Calculated properties

transition-state theory on ωB97M-V//r2SCAN+rVV10 run on Ge(100)-(2×1), with one H on each dimer atom, reaction Ge-H* + Si2Cl6 → Ge-Si(SiCl3)Cl2* + HCl (ligand exchange on a hydrogen-ended surface; SiCl3 = trichlorosilyl), 1.28 nm² cell (remark: not checked against measurements) finished: log10 of the rate of crossing the barrier in s⁻¹ (from the gas at 1 Torr, per free site, 100 °C) = -16.5, log10 of the rate of crossing the barrier in s⁻¹ (from the gas at 1 Torr, per free site, 200 °C) = -12.8, log10 of the rate of crossing the barrier in s⁻¹ (from the gas at 1 Torr, per free site, 300 °C) = -10.4, log10 of the rate of crossing the barrier in s⁻¹ (from the gas at 1 Torr, per free site, 400 °C) = -8.6, log10 of the rate constant of crossing the barrier in s⁻¹ (from the adsorbed state, 100 °C) = -12.0, log10 of the rate constant of crossing the barrier in s⁻¹ (from the adsorbed state, 200 °C) = -6.6
transition-state theory on RPBE//r2SCAN+rVV10 run on α-cristobalite SiO2(101) at a single-silanol coverage of 4.9 groups/nm², etch step (*O)3SiF + HF(g) → (*O)2SiF2 + *OH (HF breaking the Si-O back bond; biaxially strained by +2%), A_cell = 1.70 nm² (remark: r2SCAN+rVV10 missed its lab check on barriers; a higher saddle may lie on the way) finished: log10 of the rate of crossing the barrier in s⁻¹ (from the gas at 1 Torr, per free site, 250 °C) = -8.4, log10 of the rate of crossing the barrier in s⁻¹ (from the gas at 1 Torr, per free site, 600 °C) = -4.0, log10 of the rate constant of crossing the barrier in s⁻¹ (from the adsorbed state, 25 °C) = -12.3, log10 of the rate constant of crossing the barrier in s⁻¹ (from the adsorbed state, 250 °C) = -1.6, log10 of the rate constant of crossing the barrier in s⁻¹ (from the adsorbed state, 600 °C) = 4.1
transition-state theory on HSE06-D3(BJ)//r2SCAN+rVV10 run on Si(110), with one F on each top Si atom, etch step (*Si)(*SiF)2SiF + H2O(g) → (*Si)(*SiF)2Si(OH) + HF(g) (H2O replacing F), 1.25 nm² cell (remark: r2SCAN+rVV10 missed its lab check on barriers) finished: log10 of the rate of crossing the barrier in s⁻¹ (from the gas at 1 Torr, per free site, 25 °C) = -13.3, log10 of the rate of crossing the barrier in s⁻¹ (from the gas at 1 Torr, per free site, 250 °C) = -6.9, log10 of the rate of crossing the barrier in s⁻¹ (from the gas at 1 Torr, per free site, 600 °C) = -3.4, log10 of the rate constant of crossing the barrier in s⁻¹ (from the adsorbed state, 25 °C) = -8.0, log10 of the rate constant of crossing the barrier in s⁻¹ (from the adsorbed state, 250 °C) = 0.2, log10 of the rate constant of crossing the barrier in s⁻¹ (from the adsorbed state, 600 °C) = 4.4
transition-state theory on r2SCAN+rVV10 run on β-Si3N4(0001) with 6.0 NH2 and 6.0 NH per nm², reaction Si-N-H* + WF6 → Si-N-WF5* + HF (next cycle's ligand exchange; following N-H* + SiCl4 → N-SiCl3* + HCl and then N-SiCl3* + NH3 → N-SiCl2(NH2)* + HCl and then N-SiCl2(NH2)* + NH3 → N-SiCl(NH2)2* + HCl and then N-SiCl(NH2)2* + NH3 → N-Si(NH2)3* + HCl; the grafted Si is bonded to one NH of the surface), 1.50 nm² cell (remark: this method missed its lab check on barriers) finished: log10 of the rate of crossing the barrier in s⁻¹ (from the gas at 1 Torr, per free site, 200 °C) = 0.2, log10 of the rate of crossing the barrier in s⁻¹ (from the gas at 1 Torr, per free site, 300 °C) = 0.1, log10 of the rate of crossing the barrier in s⁻¹ (from the gas at 1 Torr, per free site, 400 °C) = 0.0, log10 of the rate constant of crossing the barrier in s⁻¹ (from the adsorbed state, 100 °C) = -1.0, log10 of the rate constant of crossing the barrier in s⁻¹ (from the adsorbed state, 200 °C) = 2.0, log10 of the rate constant of crossing the barrier in s⁻¹ (from the adsorbed state, 300 °C) = 4.0
transition-state theory on HSE06-D3(BJ)//r2SCAN+rVV10 run on otherwise H-covered Si(110), reaction C2H4(g) → C2H4* (addition to dangling bonds; one C atom bonds to each site) at two top atoms that face each other across a trough (bare Ge and bare Ge), 1.25 nm² cell (remark: r2SCAN+rVV10 missed its lab check on barriers) finished: log10 of the rate of crossing the barrier in s⁻¹ (from the gas at 1 Torr, per free site, 400 °C) = 3.4, log10 of the rate of crossing the barrier in s⁻¹ (from the gas at 1 Torr, per free site, 600 °C) = 3.1, log10 of the rate of crossing the barrier in s⁻¹ (from the gas at 1 Torr, per free site, 800 °C) = 3.0, log10 of the rate of crossing the barrier in s⁻¹ (from the gas at 1 Torr, per free site, 1000 °C) = 2.9, log10 of the rate constant of crossing the barrier in s⁻¹ (from the adsorbed state, 400 °C) = 11.3, log10 of the rate constant of crossing the barrier in s⁻¹ (from the adsorbed state, 600 °C) = 11.6
transition-state theory on r2SCAN+rVV10 run on amorphous HfO2 with an unpassivated surface, etch step SF6(g) → F (on 1 Hf) + SF5 (on 1 Hf and 1 O) (SF6 breaking its S-F bond), 1.19 nm² slab cell (remark: not checked against measurements; a lower path may exist; one patch of a glass that a learned potential made) finished: log10 of the rate of crossing the barrier in s⁻¹ (from the gas at 1 Torr, per free site, 25 °C) = -10.4, log10 of the rate of crossing the barrier in s⁻¹ (from the gas at 1 Torr, per free site, 250 °C) = -4.3, log10 of the rate of crossing the barrier in s⁻¹ (from the gas at 1 Torr, per free site, 600 °C) = -0.8, log10 of the rate constant of crossing the barrier in s⁻¹ (from the adsorbed state, 25 °C) = -8.7, log10 of the rate constant of crossing the barrier in s⁻¹ (from the adsorbed state, 250 °C) = 1.1, log10 of the rate constant of crossing the barrier in s⁻¹ (from the adsorbed state, 600 °C) = 6.4
transition-state theory on HSE06-D3(BJ)//r2SCAN+rVV10 run on 2×2 In adatom structure of clean InN(0001), reaction PH3(g) → PH2* + H* (dissociative adsorption; PH2 goes to the In rest atom and H to the In adatom) at an adatom and the nearest rest atom (bare In and bare In), in-plane supercell area 1.30 nm² (remark: r2SCAN+rVV10 missed its lab check on barriers; its electronic state is in doubt) finished: log10 of the rate of crossing the barrier in s⁻¹ (from the gas at 1 Torr, per free site, 550 °C) = 4.7, log10 of the rate of crossing the barrier in s⁻¹ (from the gas at 1 Torr, per free site, 700 °C) = 4.4